Computed values

Q: What does ωB97M-V/SMD//B3LYP-D4 with no outer waters give for [Co(CH4N2S)(H2O)5]²⁺(aq) (octahedral, quartet, ligand bound by 1 S; ligand, in any protonation state: thiourea)?
A: The WBI(Co–S_ligand) is 0.31, the WBI_min(Co–OH2) is 0.14 and the highest Wiberg bond index (WBI) between Co and a coordinated water molecule is 0.16.